{"compound": "Br2 on unpassivated TiN(100)", "system": "coverage 0.86 per nm², reacted: split into 2 × Br (on Ti), 1 Br-Br bond opened", "method": "r2SCAN+rVV10", "shortest Br_ads–Ti_surf bond distance [Å]": 2.50}